DFT results

r2SCAN+rVV10 run on rearranged form of bare C54-TiSi2(001), after adsorbing 23.0 H per nm², A = 1.57 nm² per surface cell (remark: a rebuilt layer, which a real surface needn't reach; from a provisional projection) finished: mean ICOHP of the intact back bonds to Si, Ti before the modification (surface Si bonded to 3 H of the added atoms) = -2.52 eV, mean ICOHP of the intact back bonds to Si, Ti after the modification (surface Si bonded to 3 H of the added atoms) = -1.64 eV